First-principles data

Calculations on the second transition state in the aqueous cleavage of the Ge-H bond of GeH(SiH3)F-H (a cluster model of SiGe) by F⁻ (3 further explicit waters, etchant at 1 mol/L, associative path; at this point: Ge-F forms, Ge-H breaks and 2 H transfers) with B3LYP-D4/C-PCM yield a Ge–H(leaving group) distance of 1.920 angstrom and an unsigned wavenumber of the imaginary mode of 1123 cm⁻¹.

With B3LYP-D4/C-PCM, we obtain for the intermediate in the aqueous cleavage of the Ge-H bond of Ge(GeH3)2(SiH3)-H (a cluster model of SiGe) by OH⁻ (3 further explicit waters, etchant at 1 mol/L, direct path with no adduct; at this point: with the bond broken and a new group on the center) a Ge–H(leaving group) distance of 3.449 angstrom, a Ge–O bond distance (new bond) of 1.838 angstrom and an angle subtended at the central atom by the added group and the leaving group of 41 degrees.

With ωB97X-D3(BJ), we obtain for gaseous GeH3(iBu) (name: isobutylgermane) a distance from central Ge to ligand H of 1.540 angstrom, a distance from central Ge to ligand C of 1.956 angstrom, a narrowest C–Ge–H angle of 110 degrees, a maximum C-Ge-H angle of 112 degrees, a narrowest H–Ge–H angle of 108 degrees and a maximum H-Ge-H angle of 109 degrees.

Calculations on the intermediate in the aqueous cleavage of the Ge-H bond of GeH(SiH3)F-H (a cluster model of SiGe) by HF (3 further explicit waters, etchant at 1 mol/L, associative path; at this point: adduct) with B3LYP-D4/C-PCM yield a Ge–H(leaving group) distance of 1.535 angstrom.

Calculations on the intermediate in the aqueous cleavage of the Ge-H bond of Ge(GeH3)2(OH)-H (a cluster model of germanium) by F⁻ (3 further explicit waters, etchant at 1 mol/L, direct path with no adduct; at this point: with the bond broken and a new group on the center) with B3LYP-D4/C-PCM yield a Ge–H(leaving group) distance of 3.457 angstrom, a Ge–F bond distance (new bond) of 1.840 angstrom and an angle subtended at the central atom by the added group and the leaving group of 90 degrees.

With B3LYP-D4/C-PCM, we obtain for the first transition state in the aqueous oxidation of the Ge-H bond of GeH(SiH3)F-H (a cluster model of SiGe) by H2O2 (3 further explicit waters, etchant at 1 mol/L, multistep oxidation; at this point: Ge-O forms and 2 H transfers) a Ge–H(leaving group) distance of 1.538 angstrom, an unsigned wavenumber of the imaginary mode of 519 cm⁻¹, a forming Ge–O bond distance of 2.048 angstrom and an angle between the incoming and leaving groups at the reaction center of 89 degrees.

Calculations on the intermediate in the aqueous oxidation of the Ge-H bond of Ge(GeH3)(OH)2-H (a cluster model of germanium) by HO2⁻ (3 further explicit waters, etchant at 1 mol/L, multistep oxidation; at this point: adduct) with B3LYP-D4/C-PCM yield a Ge–H(leaving group) distance of 1.547 angstrom.

Calculations on gaseous GeHMe⁺ (doublet, cation of: hydrido(methyl)germanium) with ωB97X-D3(BJ) yield a distance from central Ge to ligand H of 1.550 angstrom, a germanium–carbon distance of 1.924 angstrom and an angle C-Ge-H of 119 degrees.